DFT results

According to DFT-HSE06, a Cr_Mg center in ordered Mg0.25Zn0.75Se (P-43m) has a 0–0 transition energy for electron capture starting from charge state +1 of 2.02 eV, a Franck–Condon shift for electron capture at charge +1 of 0.37 eV, an average phonon energy for electron capture in charge state +1 of 24 meV, a lower bound on the Huang–Rhys factor S for electron capture in charge state +1 of 15.6, a classical barrier for electron capture by multiphonon emission at a center of charge +1 of 1.84 eV and a free-to-bound emission peak (radiative electron capture, initial q = +1) of 1.65 eV.
At the r2SCAN+rVV10 with HSE06 band edges level, a Sb_In center in ordered In0.25Al0.75Sb (P-43m) (remark: further charges may be stable) shows a zero-phonon line for hole capture in charge state 0 of 0.86 eV, a lattice relaxation energy for hole capture by the 0 charge state of 0.06 eV, a PL band maximum ħω_max for radiative capture of a VBM hole in charge state 0 of 0.80 eV and an emission FWHM at 300 K for hole capture in charge state 0 of 0.13 eV.
According to r2SCAN+rVV10 with HSE06 band edges, a F_S center in InSiS3 (C2/m) (site 4i at 0.31 0 0.11) has a zero-phonon line for hole capture in charge state 0 of 1.76 eV, a lattice relaxation energy for hole capture by the 0 charge state of 0.55 eV, a mean phonon energy of the q → q + 1 hole-capture transition with q = 0 of 24 meV, a lower bound on the HR factor for hole capture at charge 0 of 23.0, a classical energy barrier for hole capture by multiphonon emission at charge 0 of 0.66 eV and a PL band maximum ħω_max for radiative capture of a VBM hole in charge state 0 of 1.21 eV.
At the r2SCAN with HSE06 band edges level, a Va_Lu center in zircon lutetium vanadate (remark: further charges may be stable) shows a 0–0 transition energy for electron capture starting from charge state -2 of 2.57 eV, a Franck–Condon shift for electron capture at charge -2 of 0.64 eV, an average phonon energy for electron capture in charge state -2 of 69 meV, a lower bound on the Huang–Rhys factor S for electron capture in charge state -2 of 9.3, a classical barrier for electron capture by multiphonon emission at a center of charge -2 of 1.45 eV and a free-to-bound emission peak (radiative electron capture, initial q = -2) of 1.93 eV.